Calculated properties

formula & space group & functional & L* value & a* value & yellowness (b*) & CIE 1976 a,b chroma \\
\hline
NiIr2Ge3 & R-3c & r2SCAN meta-GGA & 79 & 0.00 & 8 & 8 \\
MgV2Ir3 & P4/mmm & r2SCAN meta-GGA & 81 & 1 & 0.00 & 1 \\
SrMg2ZnIn4 & R-3m & r2SCAN meta-GGA & 90 & -1 & 0.00 & 1 \\
La2Pd5Ga3 & Ibam & r2SCAN meta-GGA & 77 & 3 & 2 & 3 \\
zirconium disilicide & Pnma & r2SCAN meta-GGA & 77 & 0.00 & 1 & 1 \\
Ru2PdGa4 & I4/mmm & r2SCAN meta-GGA & 71 & 4 & 4 & 6 \\
CrMn2Fe5 & I4/mmm & r2SCAN meta-GGA & 79 & 4 & 3 & 5 \\
Ti3SnCN & P-3m1 & r2SCAN meta-GGA & 76 & 3 & 2 & 4 \\
RhIr7 & Fm-3m & r2SCAN meta-GGA & 89 & 1 & -1 & 1 \\
YZrP2 & P4/mmm & r2SCAN meta-GGA & 64 & 0.00 & -4 & 4 \\
Pd2Zn3Al2 & C2/m & r2SCAN meta-GGA & 82 & 0.00 & 3 & 3 \\
MoIrPt2 & Pmm2 & r2SCAN meta-GGA & 86 & 0.00 & -1 & 2 \\